a single adsorbed Mo atom on Mo(110) surface-alloyed with Zn to 25% of the top layer was studied in DFT (PBEsol) (remark: not checked against measurements; the added element's arrangement is assumed), where its hopping diffusion barrier in the easiest direction equals 1.439 eV and its barrier for exchange with a surface atom equals 1.078 eV.
the gas-phase reaction GeH3(OEt) → GeH3(OH) + C2H4 was studied in PBE0-D3(BJ), where its magnitude of the transition state's imaginary frequency equals 1880 cm-1, its C-H distance in the transition state (breaking bond) equals 1.422 Å, its O-C distance in the transition state (breaking bond) equals 1.846 Å and its O-H distance in the transition state (forming bond) equals 1.235 Å.